crystal	space group	case	theory	remark	minimum incident H ion energy to transfer the threshold displacement energy (any surviving defect) [eV]	minimum incident He ion energy to transfer the threshold displacement energy (any surviving defect) [eV]	minimum incident B ion energy to transfer the threshold displacement energy (any surviving defect) [eV]	minimum incident F ion energy to transfer the threshold displacement energy (any surviving defect) [eV]	minimum incident Ar ion energy to transfer the threshold displacement energy (any surviving defect) [eV]	minimum incident As ion energy to transfer the threshold displacement energy (any surviving defect) [eV]
HfO2	-	recoiling Hf atom, monoclinic baddeleyite structure, axes a < b < c, β = 99°, bonded to 7 O, 192-atom cell at 0 K, kicked along [0.39 -0.19 -1], 57° from pointing at a bonded neighbour, on a line that passes 1.2 Å from the O atom 3.5 Å ahead	r2SCAN molecular dynamics	this method missed its lab check in oxides; may be off, as a trajectory didn't conserve energy well; from the kinematics of one head-on collision with a free atom	1840	478	190	118	68.6	49.2
InGaAs2	-	Ga PKA, CuAu-ordered zinc blende, PKA bonded to 4 As, 144-atom supercell, 0 K, recoil ≈3° off [001], 55° from the nearest bond direction, impact parameter 1.9 Å to the As atom 4.6 Å ahead	r2SCAN molecular dynamics	not checked against measurements; from the kinematics of one head-on collision with a free atom	244	66.7	29.5	20.4	14.8	13.7
InP	F-43m	P PKA, 4-fold coordinated by In, 144 atoms in the cell, 0 K, knock-on direction ≈3° from [100] and 52° from an outward bond vector, In atom 4.5 Å ahead and 1.9 Å off that line	r2SCAN molecular dynamics	not checked against measurements; from the kinematics of one head-on collision with a free atom	85.2	25.7	13.6	11.0	10.6	12.6
BN	-	N PKA, hexagonal BN structure, atom with 3 B neighbours, 192 atoms at 0 K, lattice from r2SCAN+rVV10, recoil direction [0.76 -1 0.24 -0.22] (24° from a bond), passing 0.6 Å from the B atom 1.3 Å along the path	r2SCAN molecular dynamics	not checked against measurements; from the kinematics of one head-on collision with a free atom	124	45.0	31.6	31.8	40.5	58.6